First-principles data

We ran DFT-PBE on NiCo2Al6 [P4/mmm] (at 4 GPa) and found that its cell length a is 4.083 Å, its unit-cell parameter c is 7.880 Å, its crystallographic density Dx is 4.277 g cm⁻³, its mean nearest-neighbour (NN) spacing is 2.420 Å and its mean bond length between the Ni site and its 10 nearest neighbours is 2.474 Å. When BaMnS3 [P63/mmc] (opposite spins on successive (0001) layers) is calculated with hybrid DFT (HSE06), the net magnetic moment μ is 0.00 μB per atom. We ran DFT-PBEsol on Ba2TiSnO6 [P4/mmm] (-1.2% biaxial strain in the (001) plane) and found that its volume per atom is 13.1 Å^3/atom. When SrPbO2 [Pma2] is calculated with DFT-PBEsol, the ΔEf is -1.97 eV/atom. When TaVCSn [Pmm2] is calculated with DFT-PBE, the volume per atom is 17.5 Å^3/atom. When Zr3V2N5 [Immm] is calculated with DFT (r2SCAN), the net magnetic moment μ is 0.45 μB per atom. We ran PET-OMat-S (machine-learned potential) on Li18Pb5Si3 [P3m1] and found that its volume per atom is 18.2 Å^3/atom. We ran DFT-PBE on Ga2AlP3 [P3m1] (under +2.4% shear between [11-20] and [1-100]) and found that its harmonic mean of the directional hole effective masses is 0.252 mₑ, its strain energy is 2.020 meV/atom and its stress in shear is 1.296 GPa.